Calculated properties

r2SCAN+rVV10 predicts that monoclinic I4In2Zn [P2_1] has a formation energy of -0.57 eV per atom.
r²SCAN predicts that cubic C4ScTi3 [Pm-3m] has a formation energy of -0.77 eV per atom.
r²SCAN gives cubic TiW3 [Fm-3m] a formation energy of -0.04 eV per atom.
r²SCAN gives orthorhombic GeH3RhY2 [Amm2] a formation energy of -0.72 eV per atom.